First-principles data

Sn(100) (I4_1/amd)/Ta2C(01-11) (P-3m1) stack / r²SCAN+rVV10 / work of separation 2.39 J/m2 / shortest interfacial contact distance 2.43 Å / work function of Sn minus that of Ta2C -0.495 eV
R-3m RbYS2(0001) on P-3m1 HfS2(0001) / r²SCAN+rVV10 / work of separation 0.303 J/m2 / shortest interfacial contact distance 3.27 Å / interface dipole barrier -3.03 eV
C2/c LuNbO4(010) on R-3m NaN3(01-12) / r²SCAN+rVV10 with HSE06 band edges / VBO (LuNbO4 − NaN3) -1.29 eV / CBO (LuNbO4 − NaN3) -1.32 eV
Mo(110)/MgO(110) (rock salt structure) stack / r²SCAN+rVV10 / interfacial spacing d 2.27 Å
Pm-3m CoGa(110) on P21/c La2Si2O7(011) / r²SCAN+rVV10 / shortest interfacial contact distance 1.96 Å / interface dipole barrier 2.17 eV
Ta2B(101) (I4/mcm)/ZnSb2O6(100) (P4_2/mnm) stack / r²SCAN+rVV10 (remark: this method failed a lab check: work of separation) / work of separation 4.13 J/m2
film of NiSi2 on GaP(100) / r²SCAN with HSE06 band edges (remark: this method failed a lab check: a barrier's change between two contacts on one III–V crystal; this method failed a lab check: a barrier's change between two nitrides or other such compounds on Si or Ge) / n-type Schottky barrier 1.59 eV / p-type Schottky barrier 0.641 eV
In0.25Al0.125Ga0.625As/Al0.875Ga0.125As0.75Sb0.25 on GaAs(001) / HSE06+SOC / CBO (Al0.875Ga0.125As0.75Sb0.25 − In0.25Al0.125Ga0.625As) 0.206 eV / VBO (In0.25Al0.125Ga0.625As − Al0.875Ga0.125As0.75Sb0.25) 0.0522 eV / calculated bandgap of In0.25Al0.125Ga0.625As 1.16 eV / calculated bandgap of Al0.875Ga0.125As0.75Sb0.25 1.41 eV
La(0001) (P6_3/mmc)/ZrO2(110) (P2_1/c) stack / r²SCAN+rVV10 (remark: this method failed a lab check: work of separation) / work of separation 1.68 J/m2
1L-PtSe2/1L-MoSTe / r²SCAN+rVV10 with HSE06 band edges (remark: this method failed a lab check: barrier for holes) / VBO (MoSTe − PtSe2) 0.916 eV
P42/mnm MgTa2O6(101) on R-3c Al2O3(01-12) / r²SCAN+rVV10 / work of separation 1.65 J/m2 / shortest interfacial contact distance 1.76 Å / interface dipole barrier 1.33 eV
MnAs(10-10) (P6_3/mmc)/ScPt3(100) (Pm-3m) stack / r²SCAN+rVV10 / work of separation 2.74 J/m2 / shortest interfacial contact distance 2.40 Å / work function of MnAs minus that of ScPt3 -0.361 eV